| Compound | Symmetry | System | Theory | Remark | Result |
|---|---|---|---|---|---|
| hydroxylated anatase TiO2(001) surface (4.7 terminal OH/nm²) | - | C atom (in C11H18OTi; bonded to 3 C and Ti; one of 5 alike) of the adsorbed product of the step O-H* + O-Ti(C5Me5)(OMe)2* → (O)2Ti(C5Me5)(OMe)* + MeOH (earlier: Ti(C5Me5)(OMe)3 binds at O-H and loses OMe as MeOH), coverage 0.78 per nm² | r²SCAN+rVV10 | the real surface's full reconstruction is left out; the product may have lower forms | shortest bond length C-C 1.42 Å; longest bond length C-C 1.49 Å; bond length C-Ti 2.45 Å; height above the adsorbate-free surface's top heavy atom 2.5 Å |
| amorphous indium zinc oxide with an atomic In:Zn ratio of 1:1 | - | Zn atom (bonded to 3 O; to 4 O without the defect; 1.65 Å from the defect) at an O vacancy (charge 0; the missing O was bonded to 1 In and 2 Zn; nearest metals Zn at 1.7 Å, In at 1.8 Å, Zn at 2.3 Å, Zn at 3.4 Å and Zn at 3.5 Å) | LAK on r²SCAN geometries | such values missed their lab check; a learned potential made the glass; the structure isn't a minimum in HSE06 | quadrupole coupling C_Q of ⁶⁷Zn 21.2 MHz |
| N on O's site in amorphous Ga-Zn oxide (Ga:Zn = 2:1) | - | at an O site originally bonded to Ga at 1.80 Å, Ga at 1.84 Å, Zn at 2.13 Å, Fermi level at the conduction band minimum, against ½N2 and ½O2 | HSE06 (relaxed in HSE06) | a learned potential made the glass; not checked against measurements, and a related check on crystals missed; one site in one model | formation energy (charge +1) 5.75 eV; formation energy (charge -1) 3.00 eV |
| monoclinic HfO2 | P21/c | N on O's site next to S on O's site, in its lowest form at each charge | HSE06 | not checked against measurements | lowest principal value of the elastic dipole (positive if it expands the crystal) (charge -1, Fermi level at the valence band top) -1.1 eV; middle principal value of the elastic dipole (positive if it expands the crystal) (charge -1, Fermi level at the valence band top) 11.7 eV; highest principal value of the elastic dipole (positive if it expands the crystal) (charge -1, Fermi level at the valence band top) 24.7 eV |
| the reaction Ru(cymene)(tmm)* + O* → Ru(CH2C(CH)CH2)(cymene)* + OH* on Ru(0001) precovered with 5.0 O per nm² | - | 1.59 nm² cell, cymene: p-cymene, tmm: trimethylenemethane | RPBE//rev-vdW-DF2 | - | activation barrier from the separately adsorbed reactants 0.20 eV |
| amorphous indium gallium oxide with an atomic In:Ga ratio of 1:1 | - | In atom (bonded to 5 O at 2.05 to 2.48 Å), defect-free, quenched sample 7 | r²SCAN | such values missed their lab check, which had only other elements; a learned potential made the glass | quadrupole coupling C_Q of ¹¹⁵In 218 MHz; field-gradient asymmetry η 0.70 |
| antipolar Pbca Hf0.5Zr0.5O2 (001) slab in vacuum (6 cation layers) | - | indexed on a 10.0 × 5.2 × 5.1 Å cell, Hf and Zr in alternate planes, bare, doped with 2 N for O and 1 O vacancy per 53 Å² cell, dopants in the middle layers | r²SCAN on r²SCAN+rVV10 geometries | not checked against measurements; the doped film is only metastable; includes a lasting rearrangement of the host; includes a rearrangement of a face | solution energy (taking up NH3 and giving off H2O) 2.983 eV per N; magnitude of the change on doping in the vacuum-level step 0.48 eV |
| Ge dangling bond (backed by two Si and one Ge) with N in place of the Ge near the interface of SiO2 on relaxed Si0.5Ge0.5(001) | - | 0.9 Å into the Si0.5Ge0.5 from interface 1 | HSE06 | one site in one model | net spin moment (charge state -2) 0.00 μB; length of the N atom's shortest bond, to Si (charge state -2) 1.633 Å; intrinsic atomic orbital (IAO) charge of the N atom (charge state -2) -1.15 e |